Calculated properties

1. NpB₂C (R3̄m), neutral C-on-B antisite defect (C(B)), 24-atom simulation cell, with respect to the elemental phases: DFT-LDA (remark: doubtful: it includes the strain energy of another functional's geometry) ΔEf 0.85 eV
2. Mo₃W₄ (C2/m), neutral W vacancy (V(W)) (next to 3 Mo and 5 W), molybdenum-rich, 28 atoms/cell: HSE (remark: doubtful: it includes the strain energy of another functional's geometry) ΔEf 4.05 eV
3. Hf₄C₃O (Cmmm), neutral C vacancy (V(C)) (site 1 of 2), 32-atom simulation cell, with respect to the elemental phases: MS-PBEl (remark: doubtful: it includes the strain energy of another functional's geometry) ΔEf 3.05 eV
4. martensitic SnCo₂Nb, neutral Sn vacancy (V(Sn)) (14-fold site), 32-atom simulation cell, with respect to the elemental phases: HSE (remark: doubtful: it includes the strain energy of another functional's geometry) ΔEf 2.66 eV
5. ordered Ga₀.₃₇₅Al₀.₆₂₅P₀.₁₂₅As₀.₈₇₅ (Pm), neutral Al vacancy (V(Al)) (site 3 of 5), 32-atom simulation cell, with respect to the elemental phases: r²SCAN (remark: doubtful: it includes the strain energy of another functional's geometry) ΔEf 4.64 eV
6. ordered Sn₀.₅Ge₀.₅ (P6̄m2), neutral Sn vacancy (V(Sn)) (site 3 of 3), germanium-rich, 36 atoms/cell: r²SCAN ΔEf 2.82 eV
7. Sn₂CoZr₆ (P6̄2m), neutral Zr-on-Sn antisite defect (Zr(Sn)), 27-atom simulation cell, with respect to the elemental phases: DFT-LDA (remark: doubtful: it includes the strain energy of another functional's geometry) ΔEf 1.69 eV
8. SnPd₅Y (P4/mmm), neutral Pd-on-Sn antisite defect (Pd(Sn)), 28-atom simulation cell, with respect to the elemental phases: r²SCAN ΔEf 2.83 eV
9. AlGaMgSe₃Te (P1), neutral Ga-on-Al antisite defect (Ga(Al)), 35-atom simulation cell, with respect to the elemental phases: SevenNet-0 (machine-learned potential) ΔEf 0.65 eV
10. Al₂NiTi (P3m1), neutral O interstitial (Oᵢ), 36-atom simulation cell, with respect to the elemental phases: HSE (remark: doubtful: it includes the strain energy of another functional's geometry) ΔEf -2.95 eV
11. GeSi₁₁ (P31m), neutral Si vacancy (V(Si)) (site 5 of 5), silicon-rich, 36 atoms/cell: SevenNet-l3i5 (machine-learned potential) ΔEf 2.18 eV
12. AgNa₂PO₄ (I4̄2m), neutral Na-on-Ag antisite defect (Na(Ag)), 32-atom simulation cell, with respect to the elemental phases: vdW-DF-cx (remark: doubtful: it includes the strain energy of another functional's geometry) ΔEf -3.06 eV